First-principles data

A Zn atom (bonded to 5 O; to 4 O without the defect; 2.54 Å from the defect) at interstitial H (charge -1; as a hydroxyl; nearest metals Zn at 2.2 Å, In at 2.5 Å, Zn at 2.5 Å, Zn at 2.6 Å and Zn at 2.7 Å) in In-Zn-O in the amorphous phase (In:Zn at. ratio 1:2) was studied in r²SCAN (remark: such values missed their lab check; a learned potential made the glass; it may ionize in a larger cell; metals trap two of the electrons, and in HSE06 such forms are almost never as stable as charge +1; includes a lasting rearrangement of the glass), where its ⁶⁷Zn C_Q equals -12.4 MHz and its asymmetry ηQ of the quadrupole coupling tensor equals 0.78.
Within DD-RSH-CAM, Co_{i} in rhombohedral barium titanium oxide (remark: a lower state may be missing; this method missed its lab check on levels) is found to have a free-to-bound emission linewidth at room temperature (electron capture in charge state +3) of 0.83 eV.
the product complex of the gas-phase protolysis Ru(Me-amd)2(CO)2 + CH3CH(CH3)OH → Ru(CH3CH(CH3)O)(Me-amd)(CO)2 + HMe-amd (singlet; HMe-amd: N,N'-dimethylacetamidine, Me-amd: N,N'-dimethylacetamidinate) was studied in ωB97X-D3(BJ), where its H-N bond distance (bond that forms during the reaction) equals 1.05 Å and its Mayer bond order for the hydrogen–nitrogen bond established in the course of the reaction equals 0.83.
An O atom (bonded to 3 In; 3.07 Å from the defect) at an O vacancy holding one H (charge +1; as H on metal; the missing O was bonded to 1 Ga and 3 Zn; nearest metals Zn at 2.0 Å, Zn at 2.2 Å, Ga at 2.3 Å, Zn at 2.7 Å and Zn at 3.3 Å) in amorphous oxide with a metal composition of In:Ga:Zn = 2:1:2 was studied in r²SCAN (remark: not checked against measurements; a learned potential made the glass; without the cell's charged background, about 0.2 eV higher per unit of positive charge; with the core hole its sign may differ), where its initial-state O 1s core-level shift (CLS) from the mean O binding energy in the defect-free film equals -0.32 eV and its O 1s binding energy shift without final-state effects, relative to the same atom in the absence of the defect equals 0.06 eV.
Within DD-PBE0 on HSE06 geometries, the B_{Si}–Al_{Si} pair in zircon-type hafnium orthosilicate (charge -1, spin 1/2, about Cs symmetry, nucleus: O with 1 B at 1.62 Å and 2 Hf at 2.31 to 2.36 Å, with the most spin) is found to have a ¹⁷O isotropic hyperfine coupling constant of -55.1 MHz, a ¹⁷O dipolar hyperfine coupling T (A∥ = a_iso + 2T) of -129 MHz, a ¹⁷O CQ of -13.6 MHz and a site spin magnetisation (Voronoi-cell integration) of 0.863 electrons.
Dissolved Ti in IrO2 (space group P42/mnm) (rich limits set by the pure elements or spontaneous vacancies, ignoring other compounds) was studied in RPBE on r²SCAN geometries (remark: the same calculation in r2SCAN missed its lab check; this route is in doubt), where its Q (V_Ir mechanism, equilibrium, Ir-rich, from the most stable site) equals 6.24 eV and its equilibrium activation energy for diffusion by the Ir vacancy mechanism, relative to its most stable site (O-rich limit) equals 4.42 eV.
Within r²SCAN on HSE06 geometries, the F_{i}–Nb_{Zr} pair in monoclinic zirconium oxide (space group No. 14) (charge -1, spin 1/2, about C1 symmetry, nucleus: Nb with 7 O at 1.97 to 2.39 Å, part of the defect and with the most spin) is found to have a site spin magnetisation (Voronoi-cell integration) of 0.738 electrons.
Within HSE, the La_{Al}–Ga_{Al} pair in alpha-aluminium oxide (space group No. 167) (in its lowest form at each charge) (remark: the supercell may bias an open shell's anisotropy; not checked against measurements) is found to have a formation energy change ΔE_form at the VBM for defect charge +1 and a -1.5% hydrostatic change in cell volume of 522 meV, a formation energy change ΔE_form at the VBM for defect charge +1 and a +1.5% hydrostatic change in cell volume of -511 meV, a strain-induced shift in formation energy under -2% in-plane biaxial strain on (001), q = +1, EF = E_VBM of 1401 meV, a strain-induced shift in formation energy under +2% in-plane biaxial strain on (001), q = +1, EF = E_VBM of -1118 meV, a formation enthalpy change of the defect in charge state +1 with uniaxial loading along [100] to -1% strain, preferred orientation, Fermi energy at the valence-band edge of 210 meV and a formation enthalpy change of the defect in charge state +1 with uniaxial loading along [100] to +1% strain, preferred orientation, Fermi energy at the valence-band edge of -239 meV.